First-principles data

Compound & Space group & Method & Remark & Result \\
\hline
BiPaS4 & Pmc21 & r2SCAN+rVV10 & - & density 7.23 g cm⁻³; energy relative to competing phases 27 meV/atom; cohesive energy of the solid 4.78 eV/atom \\
SnTi2O6 & P63/mcm, No. 193 & r2SCAN+rVV10 & - & V/N 10.9 Å^3/atom \\
SbO2(110) & Pna21, No. 33 & r2SCAN & - & surface energy γ 0.85 J m⁻² \\
VAsO4F & C2/c, No. 15 & r2SCAN+U+rVV10 & - & density 4.10 g cm⁻³; energy relative to competing phases 9 meV/atom \\
AlTaFe2(0001) & P3m1, No. 156 & r2SCAN & - & surface energy γ 2.30 J m⁻² \\
HfV6Te8 & P-3m1 & HSE06 & - & calculated Eg (direct) 1.00 eV; calculated band gap with SOC 0.65 eV \\
HfFe9Ge4Si2Bi & R3m, No. 160 & r2SCAN & - & compression modulus 137 GPa \\
PtPbS3 & Pnma, No. 62 & r2SCAN+rVV10 & - & ΔHf -0.51 eV/atom \\
AgRb3O & P63/mmc, No. 194 & r2SCAN & - & ΔHf -0.59 eV/atom \\
GeSb2Se5 & Pbam, No. 55 & r2SCAN+rVV10 & - & density 5.94 g cm⁻³; energy relative to competing phases 148 meV/atom; cohesive energy of the solid 3.04 eV/atom; DOS(EF) 0.25 per eV per atom \\
Ni4MnTi2Sb4 & I-42m, No. 121 & r2SCANh & the magnetic order is undecided & net magnetic moment μ 0.27 Bohr magnetons per atom \\
Cu3VO6 & P-1 & r2SCAN & - & density 5.21 g cm⁻³; energy relative to competing phases 63 meV/atom; cohesive energy of the solid 4.63 eV/atom \\
K6OSe2 & Cmce, No. 64 & r2SCAN & - & V/N 31.2 Å^3/atom \\
CoNi8 & Cmcm & r2SCAN & - & compression modulus 217 GPa \\
NbV2C & Cmcm & r2SCAN & - & net magnetic moment μ 0.00 Bohr magnetons per atom \\
Fe6TeO12 & R-3, No. 148 & r2SCAN & - & density 5.57 g cm⁻³; energy relative to competing phases 61 meV/atom; cohesive energy of the solid 4.89 eV/atom \\
Mo3O4F4 & P3m1, No. 156 & r2SCAN+rVV10 & - & V/N 12.8 Å^3/atom \\
Al2Ni2Si & P3m1, No. 156 & r2SCAN & - & density 5.13 g cm⁻³; energy relative to competing phases -10 meV/atom; cohesive energy of the solid 4.83 eV/atom; DOS(EF) 0.19 per eV per atom \\
OsFe2YB2 & R-3m, No. 166 & r2SCAN & - & compression modulus 194 GPa \\
Ti2CoY2N5 & R-3m, No. 166 & r2SCAN & - & V/N 12.4 Å^3/atom \\
VNbO5 & Cc, No. 9 & HSE06 & - & calculated Eg (direct) 3.65 eV \\
ScNaGeS4 & Pnma, No. 62 & r2SCAN & - & ε∞ (r2SCAN) 5.69 \\
TaYF8 & P-1, No. 2 & HSE06+D3 & - & net magnetic moment μ 0.00 Bohr magnetons per atom \\
Tc2ZnSi3 & Amm2 & r2SCAN & - & density 7.38 g cm⁻³; energy relative to competing phases 27 meV/atom; cohesive energy of the solid 5.12 eV/atom \\